Computed values

| Formula | System | Method | Remark | Result |
|---|---|---|---|---|
| bare Si(100), with buckled dimers (p(2×2)) | surface Si atom (bonded to 3 Si, and to C of the adsorbate; 0.5 Å below the adsorbate-free surface's top heavy atom) beside intact adsorbed W(CO)6, coverage 0.85 per nm² | r2SCAN ΔSCF on r2SCAN+rVV10 geometries | its lab check passed, but had no case like this; at best metastable, as a reacted form is lower | E_B(Si 2p3/2) (adsorbate-free surface E_vac = 0, calibrated to one experimental line) 104.28 eV; Si 2p3/2 core-level shift with respect to the substrate line 0.04 eV; initial-state contribution to the Si 2p3/2 core-level shift relative to the substrate peak -0.02 eV; relaxation contribution to the Si 2p3/2 chemical shift with respect to the substrate peak 0.06 eV |
| bare NiSi(010), in the setting Pnma, whose b is the shortest axis | surface Si atom (bonded to 4 Ni and Si, and to C of the adsorbate; 0.1 Å above the adsorbate-free surface's top heavy atom) beside reacted CF2 (split into CF (on Ni and Si) and F (on Si)), coverage 0.89 per nm² | PBEsol ΔSCF on r2SCAN+rVV10 geometries | its lab check passed, but had no case like this; the thin slab distorts; the surface is metastable, as it has a lower form; other products may be lower | Si 2p3/2 core-level binding energy relative to E_F (calibrated against one experimental peak) 99.41 eV; Si 2p3/2 core-level shift with respect to the substrate line -0.35 eV |
| Si₀.₅Ge₀.₅(100)-2×1 with 1 ML of H (one on every dimer atom) | - | PBEsol ΔSCF on r2SCAN+rVV10 geometries | one random arrangement of the alloy | Si 2p3/2 core-level binding energy of an interior atom about 4 Å below the surface (relative to vacuum, calibrated against one experimental peak) 104.08 eV |
| SiO₂ (amorphous, 4.1 surface OH per nm²) | surface Si atom (bonded to 3 O, and to C of the adsorbate; 1.2 Å below the adsorbate-free surface's top heavy atom) beside reacted C2H4 (inserted into a surface Si-O bond), θ = 0.69 nm⁻² | PBEsol ΔSCF on r2SCAN+rVV10 geometries | its lab check passed, but had no case like this; one small patch, and a learned potential made the glass; the surface is metastable, as it has a lower form; other products may be lower | E_B(Si 2p3/2) (adsorbate-free surface E_vac = 0, calibrated to one experimental line) 108.13 eV; Si 2p3/2 core-level shift with respect to the substrate line -0.46 eV |
| clean CoSi₂(111) with the surface stacking sequence Si/Co/Si | surface Si atom (bonded to 3 Co and 3 Si, and to O of the adsorbate; 0.1 Å below the adsorbate-free surface's top heavy atom) beside reacted AlMe2(OiPr) (split into C4H10AlO (on Co and Si) and CH3 (on Si)), θ = 0.91 nm⁻² | RPBE ΔSCF on r2SCAN+rVV10 geometries | its lab check passed, but had no case like this; other products may be lower | Si 2p3/2 core-level binding energy relative to E_F (calibrated against one experimental peak) 99.79 eV; Si 2p3/2 core-level shift with respect to the substrate line 0.30 eV |
| pristine C54 TiSi₂(001) | surface Si atom (bonded to Si and 4 Ti, and to Ta of the adsorbate; 0.1 Å below the adsorbate-free surface's top heavy atom; one of 2 alike) beside intact adsorbed TaCl5, θ = 0.64 nm⁻² | r2SCAN ΔSCF on r2SCAN+rVV10 geometries | its lab check passed, but had no case like this; the thin slab distorts; the surface is metastable, as it has a lower form; at best metastable, as a reacted form is lower | Si 2p3/2 core-level binding energy relative to E_F (calibrated against one experimental peak) 99.00 eV; Si 2p3/2 core-level shift with respect to the substrate line 0.02 eV; initial-state contribution to the Si 2p3/2 core-level shift relative to the substrate peak 0.01 eV; relaxation contribution to the Si 2p3/2 chemical shift with respect to the substrate peak 0.01 eV |
| clean GaN(101̄0) slab | Si atom (in ClH2Si; bonded to 2 H and Cl, and to N of the surface) of reacted SiH2Cl2 (split into ClH2Si (on Ga and N) and Cl (on Ga)), θ = 1.01 nm⁻² | r2SCAN ΔSCF on r2SCAN+rVV10 geometries | its lab check passed, but had no case like this; other products may be lower | E_B(Si 2p3/2) (adsorbate-free surface E_vac = 0, calibrated to one experimental line) 106.80 eV |
| H-terminated 4H-SiC(0001) (one H per surface Si) | surface Si atom (bonded to 3 C, and to Hf of the adsorbate; 0.2 Å above the adsorbate-free surface's top heavy atom) beside the adsorbed product of the step Si-H* + Hf(NMe2)4 → Si-Hf(NMe2)3* + HNMe2, θ = 1.02 nm⁻² | PBEsol ΔSCF on r2SCAN+rVV10 geometries | its lab check passed, but had no case like this; the product may have lower forms | E_B(Si 2p3/2) (adsorbate-free surface E_vac = 0, calibrated to one experimental line) 104.82 eV; Si 2p3/2 core-level shift with respect to the substrate line -0.76 eV |
| non-crystalline Si₃N₄ functionalized with NH₂ at 4.3 groups/nm² and NH at 4.3 groups/nm² | surface Si atom (bonded to 3 N, and to F of the adsorbate; 1.8 Å below the adsorbate-free surface's top heavy atom) beside reacted hexafluorobutadiene (split into C4F5 (on N) and F (on Si)), θ = 0.86 nm⁻² | r2SCAN ΔSCF on r2SCAN+rVV10 geometries | its lab check passed, but had no case like this; one small patch, and a learned potential made the glass; the surface is metastable, as it has a lower form; other products may be lower | E_B(Si 2p3/2) (adsorbate-free surface E_vac = 0, calibrated to one experimental line) 105.84 eV; Si 2p3/2 core-level shift with respect to the substrate line 0.60 eV; initial-state contribution to the Si 2p3/2 core-level shift relative to the substrate peak 0.34 eV; relaxation contribution to the Si 2p3/2 chemical shift with respect to the substrate peak 0.26 eV |
| gaseous hexachlorodisilane (Si2Cl6) | Si atom (bonded to 3 Cl and Si; one of 2 alike), isolated gas-phase molecule | r2SCAN ΔSCF on r2SCAN+rVV10 geometries | - | silicon 2p3/2 ionisation energy referred to the vacuum level and calibrated against one measured line 109.18 eV; Si 2p3/2 core-level shift with respect to Si bound to 4 H atoms in gaseous SiH₄ 2.08 eV; initial-state contribution to the Si 2p3/2 core-level shift relative to Si bonded to 4 H in gas-phase SiH₄ 3.13 eV; final-state contribution to the Si 2p3/2 core-level shift relative to Si bonded to 4 H in gas-phase SiH₄ -1.05 eV |
| bare α-Al₂O₃ (0001) substrate | Si atom (in Br3Si; bonded to 3 Br, and to 3 O and Al of the surface) of reacted SiBr4 (split into Br3Si (on Al and O) and Br (on Al)), θ = 0.73 nm⁻² | HSE06 ΔSCF on r2SCAN+rVV10 geometries | its lab check passed, but had no case like this; other products may be lower | E_B(Si 2p3/2) (adsorbate-free surface E_vac = 0, calibrated to one experimental line) 108.85 eV |
| InGaZnO₄ (amorphous, 6.9 surface OH per nm²) | Si atom (in C2H6Si; bonded to 2 C, and to 2 O of the surface) of the adsorbed product of the step O-H* + O-SiMe2(NMe2)* → (O)2SiMe2* + HNMe2 (earlier: SiMe2(NMe2)2 binds at O-H and loses NMe2 as HNMe2), θ = 0.86 nm⁻² | PBEsol ΔSCF on r2SCAN+rVV10 geometries | its lab check passed, but had no case like this; one small patch, and a learned potential made the glass; the surface is metastable, as it has a lower form; the product may have lower forms | E_B(Si 2p3/2) (adsorbate-free surface E_vac = 0, calibrated to one experimental line) 105.45 eV |
| Mo(110) surface with a 1/2 ML (2×1) oxygen overlayer in threefold sites | Si atom (bonded to 3 H and N; Si-N 1.73 Å; one of 2 alike) of intact adsorbed trisilylamine, θ = 0.89 nm⁻² | PBEsol ΔSCF on r2SCAN+rVV10 geometries | its lab check passed, but had no case like this; at best metastable, as a reacted form is lower | Si 2p3/2 core-level binding energy relative to E_F (calibrated against one experimental peak) 100.93 eV |